DFT results

Compound  Space group  Case  Method  Remark  Isotropic ¹⁹F hyperfine coupling a [MHz]  Axial ¹⁹F hyperfine coupling b (A∥ = a + 2b) [MHz]
monoclinic ZrO2  P21/c  F on O's site next to F on O's site, charge +1, spin 1/2, on the O site with 3 Zr at a mean 2.09 Å and the O site with 3 Zr at a mean 2.09 Å, about C1 symmetry, nucleus: F with 3 Zr at 2.15 to 2.29 Å, part of the defect, 2.21 Å from the atom with the most spin  HSE06 hybrid DFT  in a test radical the isotropic part was over 25% off the all-electron value  5.26  24.4